First-principles data

Compound & Space group & Method & Volume-normalised absorption cross-section of a small spherical particle in water over 400–700 nm [μm²/μm³] & Volume-normalised absorption cross-section of a small spherical particle in water over 700–1350 nm [μm²/μm³] \\
\hline
Y$_4$SiSe$_3$ & Cmmm, orthorhombic & r²SCAN & 18 & 19 \\
Sc4P3 & I-43d & r²SCAN & 15 & 9.7 \\
MgV2Ir3 & P4/mmm & r²SCAN & 10 & 3.8 \\
ordered Hf$_{0.5}$Zr$_{0.5}$Ge & Pmc2$_1$, orthorhombic & r²SCAN & 14 & 5.1 \\
LaRh2As2 & I4/mmm & r²SCAN & 21 & 5.9 \\
Ti2Nb2Rh & I4/mmm & r²SCAN & 13 & 2.9 \\
Ca4Pd3 & C2/m & r²SCAN & 39 & 7.2 \\
intermetallic NbVCo & Imma, orthorhombic & r²SCAN & 9.5 & 3.3 \\
CaNiCuGa2 & I-4m2 & r²SCAN & 27 & 5.5 \\
Hf$_2$TaC$_3$ (hafnium tantalum carbide) & Pnma, orthorhombic & r²SCAN & 12 & 14 \\
Zr$_3$Zn$_4$Se (zirconium zinc selenide) & I4/mcm, tetragonal & r²SCAN & 16 & 4.5 \\
intermetallic Ba$_2$ScPd$_4$Sn$_3$ & P-4m2, tetragonal & r²SCAN & 26 & 7.6 \\
intermetallic SrCu$_3$ & Pmmn, orthorhombic & r²SCAN & 30 & 3.7 \\
intermetallic ScZn$_4$Ga$_2$ & Cmmm, orthorhombic & r²SCAN & 10 & 4.3 \\
LaPdZn3 & Cmcm & r²SCAN & 23 & 4.1 \\
intermetallic Cu$_5$AuZn$_7$ & Imm2, orthorhombic & r²SCAN & 11 & 3.1 \\
intermetallic Pt$_2$ZnAl & I4/mmm, tetragonal & r²SCAN & 19 & 6.2 \\
intermetallic SrPdIn$_4$ & Cmcm, orthorhombic & r²SCAN & 17 & 3.5 \\
Nb$_4$MoSn$_2$Si (niobium molybdenum tin silicide) & I4/mcm, tetragonal & r²SCAN & 14 & 4.0 \\
intermetallic Sc$_2$MgPd$_2$Zn$_2$ & C2/m, monoclinic & r²SCAN & 24 & 5.1 \\
Ba$_2$Sc$_2$Sb$_2$P & I4/mmm, tetragonal & r2SCAN+rVV10 & 13 & 4.9 \\
Lu2Sc3S6 & C2/m & r²SCAN & 15 & 27 \\
La$_3$Ta$_2$N$_6$ (lanthanum tantalum nitride) & I4/mmm, tetragonal & r²SCAN & 4.9 & 9.4 \\
intermetallic Sr$_3$Rh$_2$Sn$_4$ & C2/m, monoclinic & r²SCAN & 20 & 6.8 \\
intermetallic Sc$_3$CoRh$_2$ & P4/mmm, tetragonal & r²SCAN & 18 & 6.4 \\
intermetallic Ta$_2$W & I4/mmm, tetragonal & r²SCAN & 13 & 5.7 \\
BaN (barium nitride) & C2/m, monoclinic & r2SCAN+rVV10 & 27 & 20 \\
intermetallic TiV$_2$Fe$_3$ & P4/mmm, tetragonal & r²SCAN & 11 & 5.7 \\
Ti$_2$TaS$_6$ (titanium tantalum sulfide) & P-31m, trigonal & r2SCAN+rVV10 & 18 & 5.0 \\
Ti2Rh5As & Pbam & r²SCAN & 6.2 & 2.8 \\
intermetallic CaCu$_{10}$In & Pmmm, orthorhombic & r²SCAN & 23 & 2.9 \\
intermetallic Fe$_2$Co & P4/mmm, tetragonal & r²SCAN & 14 & 6.2 \\